Simulation summary

Task: estimate the DFT-r2SCAN result for AmClF2 in Cmcm.
Answer: local magnetic moment on Am 5.50 Bohr magnetons

Task: estimate the DFT-r2SCAN result for SrPd6Ge4 in #187.
Answer: C11 192 GPa, C12 111 GPa, C13 114 GPa, C33 161 GPa and C44 47.7 GPa

Q: What does DFT-r2SCAN give for ScZrGa4 in #44?
A: The DOS(E_F) is 0.37 per eV per atom.

Task: estimate the DFT-r2SCAN result for K2NaAgF6 in Fm-3m.
Answer: occupation n_3p per K atom 6.0, occupied K 3p band center relative to the valence band maximum -10.95 eV, occupation n_4d per Ag atom 8.9, occupied Ag 4d band center relative to the valence band maximum -3.69 eV, occupation n_2p per F atom 5.7 and occupied F 2p band center relative to the valence band maximum -2.33 eV

Q: What does DFT-r2SCAN give for neptunium trihydride (NpH3) in #36?
A: The mean atoms-in-molecules (AIM) basin volume for Np is 19.6 Å3 and the mean atoms-in-molecules (AIM) basin volume for H is 7.2 Å3.

Task: estimate the r²SCAN+rVV10 result for Cs3Y3HfS8 in #166.
Answer: m_e* 0.57 m₀

Task: estimate the r²SCAN shifted to the HSE06 gap result for LiBi2PdO6 in #146.
Answer: zero-frequency electronic refractive index 3.06, ion-clamped dielectric constant 9.35, real refractive index (589 nm) 3.05, double refraction at long wavelengths 0.153, refractive-index anisotropy at 589 nm 0.571 and threshold energy for direct absorption of 1 per micrometer 1.22 eV

Task: estimate the DFT-r2SCAN result for HfH2S in #160.
Answer: average Hf Bader charge 2.15 e, average H Bader charge -0.53 e and average S Bader charge -1.09 e

Task: estimate the r²SCAN + SOC result for TiMnB3 in Cmcm.
Answer: magnetic anisotropy energy density 0.45 MJ/m³ and magnetocrystalline anisotropy energy 0.12 meV per magnetic atom

Q: What does DFT-HSE06 give for C10H8CaO11Zn in #13?
A: The calculated minimum direct energy gap is 4.06 eV and the calculated SOC-corrected band gap is 4.00 eV.

Task: estimate the r²SCAN+rVV10 result for Rb3LaBr6 in #14.
Answer: m_h at 4° to the (001) plane normal 5.4 m₀, hole effective mass along b 22 m₀ and hole effective mass m_h* at 4° from [100] 24 m₀

Task: estimate the DFT-r2SCAN result for Ca2Co2CP2 in #12.
Answer: mean atoms-in-molecules (AIM) basin volume for Ca 12.8 Å3, mean atoms-in-molecules (AIM) basin volume for Co 12.1 Å3, mean atoms-in-molecules (AIM) basin volume for C 13.7 Å3 and mean atoms-in-molecules (AIM) basin volume for P 22.6 Å3